Crystal & Space group & Theory & Result \\
\hline
V2MoO7 & P213 & r2SCAN+U & ρ$_{calc}$ 3.10 g/cc; ΔE vs. competing phases 36 meV per atom \\
dibarium nitride (Ba$_2$N) & P6$_3$mc & optB86b-vdW & ρ$_{calc}$ 4.73 g/cc; ΔE vs. competing phases -15 meV per atom; density of states at the Fermi level 0.83 per eV per atom \\
ZnMg$_3$O$_4$ & I$\bar{4}$3m & r2SCAN meta-GGA & ρ$_{calc}$ 4.47 g/cc; ΔE vs. competing phases 24 meV per atom; atomisation energy per atom 4.86 eV/atom \\
BaZn(PO4)F & Pna21 & r2SCAN meta-GGA & ρ$_{calc}$ 4.14 g/cc; ΔE vs. competing phases 37 meV per atom; atomisation energy per atom 5.18 eV/atom \\